First-principles data

CsDy(C₂O₄)(SO₄)·H₂O [P2₁/c, no. 14]; r2SCAN; energy of formation: -1.9 eV per atom
ScMg₂Ni [Cmcm, no. 63]; r2SCAN; energy of formation: -0.2 eV per atom
BaGa₂Te₂Se₂ [Cccm, no. 66]; r²SCAN+rVV10; energy of formation: -1.1 eV per atom
Bi₈WSb₃S₁₆Br₄ [P1̄, no. 2]; r²SCAN+rVV10; energy of formation: -0.5 eV per atom